orthorhombic ThBa2O4 (Pbam) was studied in r²SCAN, where its bulk modulus equals 93 GPa.

Within vdW-DF-cx, trigonal Ir2Rh7 (P-31m) is found to have an energy of formation of 0.0 eV per atom.

orthorhombic Ru2Ge (Pnma) was studied in r²SCAN, where its shear modulus equals 98 GPa and its Young's modulus equals 259 GPa.

Within Meep, on r²SCAN, hexagonal Fe3ScSi2 (P6/mmm) is found to have a wire-grid extinction ratio at 193 nm of 23.8 dB and a wire-grid transmittance at 193 nm of 30 %.

Within r²SCAN+U, tetragonal GeV3O9 (P4/ncc) is found to have a net moment of 0.0 μB per atom.

Cu11V6O26 (P-1) was studied in r²SCAN+U, where its bulk modulus equals 82 GPa.

Within HSE06+D3, orthorhombic SnZrTe4 (Cmc21) (temperature: 300) (remark: k-mesh untested) is found to have a lattice thermal conductivity in its best direction at 300 K by the Boltzmann equation in HSE06 of 5.81 W/(m K), a mean lattice thermal conductivity with one isotope of each element at 300 K by the Boltzmann equation in HSE06 of 3.21 W/(m K), a lattice thermal conductivity along a at 300 K by the Boltzmann equation in HSE06 of 5.81 W/(m K), a lattice thermal conductivity along b at 300 K by the Boltzmann equation in HSE06 of 1.37 W/(m K) and a lattice thermal conductivity along c at 300 K by the Boltzmann equation in HSE06 of 2.30 W/(m K).

monoclinic WLiP2O7 (C2) was studied in r²SCAN+U, where its largest atomic moment equals 1.51 μB, its magnetisation equals 0.00 T and its lead of parallel spins over the best other order equals -2 meV per magnetic atom.

skutterudite Rh2Ge3S3 (temperature: 300, mass of: Rh, mass: 300.0) was studied in Boltzmann equation in r²SCAN, with Rh's mass set to 300, where its share of the lattice thermal conductivity that is tunnelling between modes at 300 K by the Boltzmann equation in r2SCAN, with one element's mass changed equals 1.00 %, its share of the heat-carrying phonons' scattering that is by four-phonon collisions at 300 K by the Boltzmann equation in r2SCAN, with one element's mass changed equals 2.0 %, its free path beyond which half of the heat is carried at 300 K by the Boltzmann equation in r2SCAN, with one element's mass changed equals 241.1 nm, its lattice thermal conductivity along a at 300 K by the Boltzmann equation in r2SCAN, with one element's mass changed equals 13.09 W/(m K), its lattice thermal conductivity along b at 300 K by the Boltzmann equation in r2SCAN, with one element's mass changed equals 13.09 W/(m K) and its lattice thermal conductivity along c at 300 K by the Boltzmann equation in r2SCAN, with one element's mass changed equals 13.63 W/(m K).

tetragonal GaAcN (P4/nmm) was studied in r²SCAN+rVV10, where its net moment equals 0.0 μB per atom.

cubic Zn4Co (P213) was studied in r²SCAN, where its net moment equals 0.0 μB per atom.

RbCeCuSe3 (Cmcm) was studied in r²SCAN+rVV10, where its density equals 5.29 g/cm³, its energy above competing phases equals -52 meV/atom and its cohesive energy equals 4.38 eV/atom.